Simulation summary

Calculations on the C_O–V_O complex in monoclinic HfO2 [P2_1/c, #14] (on the O site with 4 Hf neighbours at a mean 2.20 Å and the O site with 3 Hf neighbours at a mean 2.08 Å, net spin 0 μB at charge +2 and 1 μB at charge +1, in a metastable form at charge +1) with HISS (remark: it has rearranged away from the named sites; one charge is never the lowest (negative U); this method missed its lab check) yield a (+/2+) thermodynamic transition level above the valence band edge of 5.13 eV and a (+/2+) thermodynamic transition level below the conduction band edge of 1.44 eV. Calculations on Al on Ga's site next to a vacancy of Ga in wurtzite GaN [P63mc] (net spin 2 μB at charge -1 and 1 μB at charge -2) with DFT-r2SCAN (remark: this method missed its lab check) yield a (2-/-) thermodynamic transition level above the valence band edge of 1.34 eV and a (2-/-) thermodynamic transition level below the conduction band edge of 1.02 eV. With DFT-HSE06, we obtain for B on Se's site in MgZn7Se8 [F-43m] (an ordered alloy, on the 16e site with 4 Zn neighbours at a mean 2.47 Å) (remark: the host's gap may be too narrow) a (+/3+) thermodynamic transition level above the valence band edge of 0.94 eV, a (+/3+) thermodynamic transition level below the conduction band edge of 1.56 eV, a (2-/-) thermodynamic transition level above the valence band edge of 1.97 eV and a (2-/-) thermodynamic transition level below the conduction band edge of 0.52 eV. With G₀W₀@r2SCAN + r2SCAN relaxation energies, we obtain for K_Ga in CuAu-ordered GaAlAs2 (an ordered alloy) (remark: not converged with the cell's size; not checked against measurements) a (2-/-) thermodynamic transition level above the valence band edge of 1.13 eV. With DD-RSH-CAM, we obtain for Ti_Ga in Ga7AlAs8 [F-43m, #216] (an ordered alloy, on the 24g site with 4 As neighbours at a mean 2.46 Å) (remark: spin-orbit coupling matters here, and is left out; less sure for a partly filled d or f shell; this method missed its lab check) a (0/+) thermodynamic transition level above the valence band edge of 0.20 eV, a (0/+) thermodynamic transition level below the conduction band edge of 1.50 eV, a (-/0) thermodynamic transition level above the valence band edge of 1.24 eV and a (-/0) thermodynamic transition level below the conduction band edge of 0.46 eV. Calculations on Pt_i in LiNbO3-type LiTaO3 with r2SCAN with HSE06 band edges (remark: a lower state may be missing; spin-orbit coupling matters here, and is left out; less sure for a partly filled d or f shell; the host's gap is unsure) yield a (2-/0) thermodynamic transition level above the valence band edge of 4.75 eV and a (2-/0) thermodynamic transition level below the conduction band edge of 0.69 eV. With DFT-r2SCAN, we obtain for Co on Al's site in α-Al2O3 [R-3c] (net spin 1 μB at charge +1 and 0 μB at charge 0) (remark: this method missed its lab check) a (0/+) thermodynamic transition level above the valence band edge of 0.83 eV and a (0/+) thermodynamic transition level below the conduction band edge of 6.32 eV. Calculations on Se_As in luzonite Ga3AlAs4 [P-43m, #215] (an ordered alloy) with r2SCAN with HSE06 band edges + a hydrogenic model with r2SCAN's band mass (remark: this method missed its lab check) yield a (0/+) thermodynamic transition level above the valence band edge of 1.66 eV and a (0/+) thermodynamic transition level below the conduction band edge of 0.01 eV. With DD-RSH-CAM, we obtain for H_Te in Mg3CdTe4 [P-43m, #215] (an ordered alloy) (remark: spin-orbit coupling matters here, and is left out; this method missed its lab check) a (-/+) thermodynamic transition level above the valence band edge of 2.28 eV and a (-/+) thermodynamic transition level below the conduction band edge of 1.08 eV. With DFT-HSE06, we obtain for As on Si's site next to interstitial Si in diamond cubic Si [Fd-3m] (net spin 0 μB at charge +3 and 1 μB at charge +2) (remark: one charge is never the lowest (negative U); the pair isn't bound at some charges) a (2+/3+) thermodynamic transition level above the valence band edge of 0.25 eV and a (2+/3+) thermodynamic transition level below the conduction band edge of 0.89 eV. With DD-r2SCAN, we obtain for the Al_Si–H_i complex in beta-Si3N4 (net spin 0 μB at charge 0 and 1 μB at charge -1, in a metastable form at charge 0) (remark: one charge is never the lowest (negative U)) a (-/0) thermodynamic transition level above the valence band edge of 5.02 eV and a (-/0) thermodynamic transition level below the conduction band edge of 1.93 eV. Calculations on Re on Al's site in GaAlSb2 [P-4m2] (an ordered alloy) with DD-RSH-CAM (remark: spin-orbit coupling matters here, and is left out; less sure for a partly filled d or f shell) yield a (0/+) thermodynamic transition level above the valence band edge of 0.14 eV and a (0/+) thermodynamic transition level below the conduction band edge of 1.02 eV.